First-principles data

Task: estimate the r²SCAN+D3(BJ)-ATM result for a (11-20) slab of HgAlSCl (space group P3m1, #156) (9.1 Å film).
Answer: surface energy per unit area 0.3 J/m^2

Task: estimate the DFT-HSE06 result for a (110) slab of Ti<sub>5</sub>Ni<sub>3</sub> (space group P4/mmm, #123) (4.2 Å film) (remark: doubtful: it includes the strain energy of another functional's geometry).
Answer: surface energy per unit area 1.9 J/m^2

Q: What does r²SCAN+SOC give for a (100) slab of Ca<sub>2</sub>Pd<sub>3</sub>Sb<sub>2</sub> (space group C2/m, #12) (5.0 Å film) (remark: doubtful: it includes the strain energy of another functional's geometry)?
A: The surface energy per unit area is 0.8 J/m^2.

Task: estimate the optB88-vdW result for a (10-10) slab of LiInSe<sub>2</sub> (space group R-3m, #166) (11.2 Å film) (remark: doubtful: it includes the strain energy of another functional's geometry).
Answer: surface energy per unit area 0.9 J/m^2

Task: estimate the PET-MAD-S 1.6 (machine-learned potential) result for a (001) slab of TaPd<sub>2</sub> (space group I4/mmm, #139) (4.2 Å film).
Answer: surface energy per unit area 2.0 J/m^2

Task: estimate the DFT-r2SCAN result for a (110) slab of Sc<sub>3</sub>Pd<sub>2</sub>Cu (space group P4/mmm, #123) (4.6 Å film).
Answer: surface energy per unit area 1.3 J/m^2

Task: estimate the LDA (VWN) result for a (001) slab of Ag<sub>8</sub>Al<sub>3</sub> (space group C2/m, #12) (10.1 Å film) (remark: doubtful: it includes the strain energy of another functional's geometry).
Answer: surface energy per unit area 1.4 J/m^2

Task: estimate the DFT-r2SCAN result for a (11-20) slab of Mn<sub>3</sub>Fe<sub>5</sub> (space group R-3m, #166) (6.1 Å film) (remark: doubtful: it includes the strain energy of another functional's geometry).
Answer: surface energy per unit area 1.0 J/m^2

Q: What does r²SCAN+rVV10 give for a (11-20) slab of Be<sub>2</sub>Hf (space group P6/mmm, #191) (5.7 Å film) (remark: doubtful: it includes the strain energy of another functional's geometry)?
A: The surface energy per unit area is 2.9 J/m^2.

Q: What does DFT-PBEsol give for the (100) surface of La2PdO2 (space group I4/mmm) (3.9 Å film)?
A: The surface energy per unit area is 0.8 J/m^2.

Task: estimate the DFT-HSE06 result for a (11-20) slab of CsHgBiF<sub>6</sub> (space group P312, #149) (6.2 Å film).
Answer: surface energy per unit area 0.1 J/m^2

Task: estimate the DFT-PBEsol result for a (100) slab of SrFeRhAs<sub>2</sub> (space group I-4m2, #119) (7.9 Å film) (remark: doubtful).
Answer: surface energy per unit area 1.2 J/m^2

Task: estimate the DFT-HSE06 result for a (11-20) slab of TiNiAl<sub>2</sub> (space group P3m1, #156) (9.8 Å film) (remark: doubtful: it includes the strain energy of another functional's geometry).
Answer: surface energy per unit area 1.5 J/m^2

Q: What does HSE12s give for a (110) slab of ZrPd<sub>4</sub>Zn<sub>5</sub> (space group P4/mmm, #123) (8.7 Å film) (remark: doubtful: it includes the strain energy of another functional's geometry)?
A: The surface energy per unit area is 1.3 J/m^2.

Q: What does DFT-r2SCAN give for a (0001) slab of Sc<sub>2</sub>Ni<sub>6</sub>Si (space group P-3m1, #164) (10.6 Å film)?
A: The surface energy per unit area is 1.7 J/m^2.

Q: What does r²SCAN+SOC give for the (100) surface of BaMgAgGe2 (space group I-4m2) (4.5 Å film) (remark: doubtful: it includes the strain energy of another functional's geometry)?
A: The surface energy per unit area is 0.8 J/m^2.